Q: What does DFT (r2SCAN) give for TmHO (space group R3̄m)?
A: The lattice thermal conductivity in its best direction at 300 K by the Boltzmann equation in r2SCAN is 20.90 W/(m K).

Q: What does r²SCAN+rVV10 give for Ga₃Hf₄N₄Cl₄ (space group P1̄)?
A: The bulk modulus is 48 GPa.